TiSi2 [Fddd], free-standing 2.98 nm thick (001) film, with a the shortest axis and c the longest, 14 atomic layers, with 5.1 N atoms/nm² adsorbed in an ordered layer on the top face | r2SCAN (remark: magnetic here, unlike the bulk, perhaps spuriously) | perpendicular offset Δz of N above the highest-lying atom of the film: 0.82 Å | shortest N(ads)–Si interatomic distance: 1.74 Å